DFT results

the reaction HCl* → Cl* + H* on Rh(111) precovered with 7.9 CO per nm², 1.01 nm² cell by r2SCAN+rVV10//rev-vdW-DF2 (remark: the same calculation in rev-vdW-DF2 missed its lab check on clean surfaces' barriers; the slab's lower magnetic state isn't used) => E_a from the adsorbed reactant 0.17 eV, E_a,rev (from separately adsorbed products) 1.14 eV
one Zr atom on free-standing pristine monolayer 1H-NbS2 by rev-vdW-DF2 (remark: the same calculation in r2SCAN+rVV10 missed its lab check) => E_sheet + E_free atom − E_sheet+atom at the most stable site 8.02 eV, saddle-point energy for passing through, measured from the free-atom limit -4.68 eV, E_f at the lowest-energy site (μ_Zr = bulk Zr) -1.67 eV, energy change on moving one Zr atom from the bulk to the transition state for crossing the sheet 1.67 eV
bare α-Al2O3(0001), C atom (bonded to 3 H and Pt; one of 3 alike) of intact adsorbed Pt(MeCp)Me3, coverage 0.73 per nm² by PBEsol ΔSCF on r2SCAN+rVV10 geometries (remark: not checked against measurements) => core-level C 1s binding-energy shift (relative to C bonded to 3 H and Pt in gaseous Pt(MeCp)Me3) 0.10 eV
AlN in the flat-layer P6_3/mmc-type hexagonal structure (planarity imposed), 8.33% of cation sites occupied by Lu, clamped to the wurtzite phase's (0001) plane at -3% biaxial strain, one quasi-random Al44Lu4N48 cell by LDA (remark: not checked against measurements) => unit-cell edge length a 3.045 Å, c-axis length 4.602 Å
neutral I atom interacting with a neutral W atom in vacuum, lowest electronic state found, positive if the W end is positive by scalar-relativistic r2SCAN => electric dipole moment at an internuclear distance of 0.9 Å -3.98 D, electric dipole moment at an internuclear distance of 1 Å -3.12 D, electric dipole moment at an internuclear distance of 1.1 Å -2.15 D, electric dipole moment at an internuclear distance of 1.2 Å -1.55 D, electric dipole moment at an internuclear distance of 1.3 Å -1.67 D, electric dipole moment at an internuclear distance of 1.4 Å -0.36 D
amorphous In-Zn mixed oxide with a molar In-to-Zn ratio of 1:3, O atom (bonded to 2 In and 2 Zn at 1.95 to 2.16 Å), defect-free, quenched sample 4 by HSE06 on r2SCAN geometries (remark: such values missed their lab check; a learned potential made the glass) => ¹⁷O NMR quadrupolar coupling parameter C_Q 3.29 MHz
germanium dangling bond with two Ge neighbors and one O neighbor, near the interface between Ge(001) and GeO2, 0.9 Å into the Ge from interface 1, total charge 0, reaction: Ge• + H2 → Ge-H + H by r2SCAN+rVV10 + transition-state theory with a kT/h prefactor (remark: one path at one site in one model; the released atom ends up bonded, not free; not checked against measurements) => base-10 logarithm of the zero-point-corrected forward rate in s⁻¹ at 125 °C -1.4, base-10 logarithm of the zero-point-corrected forward rate in s⁻¹ at 400 °C 4.7
the gas-phase dissociative electron attachment e⁻ + SbH2(NHMe) → SbH(NHMe) + H⁻ by CCSD(T)//ωB97X-D3(BJ) (remark: not checked against measurements) => thermochemical threshold E_th(0 K) 1.99 eV
gas-phase reaction Si3H8 → SiH(SiH3) + SiH4 by r2SCAN-D4//PBE0-D3(BJ) (remark: the program warned about an electronic state) => ΔH(298 K) of reaction 246.2 kJ/mol
free-standing α-Ga2O3(11-20) thin film (corundum, R-3c, 3 cation layers), indexed on a 5.0 × 5.0 × 13.4 Å cell, bare by one-shot HSE06 on r2SCAN+rVV10 orbitals and geometries (remark: not checked against measurements; it may have no barrier to the lower form; only metastable; the k-mesh can miss a band edge) => EA (bulk band edge, mean of both faces) 4.88 eV
aqueous Ge-O scission with HF as the etching species (GeCl3-OGeH3 cluster for GeO2), 3 further explicit waters, etchant at 1 mol/L, associative path by r2SCAN-D4/SMD//B3LYP-D4 (remark: this method missed its lab check) => Gibbs energy of activation at 25 °C taken as the largest increase from the reactants or any preceding minimum 36.1 kJ/mol, log10 of the Eyring rate constant per bond (s⁻¹) at 25 °C and 1 M etchant 6.5
reaction Al(N(CH3)2)(dmap)* → Al(dmap)* + N(CH3)2* on Al/Ni-terminated NiAl(110), dmap: 1-dimethylamino-2-propoxide by rev-vdW-DF2 (remark: this method puts whole depositions too far uphill) => ΔE of reaction with adsorbates at infinite separation 0.93 eV